Computed values

[r2SCAN] perovskite sodium magnesium hydride: B0 = 41 GPa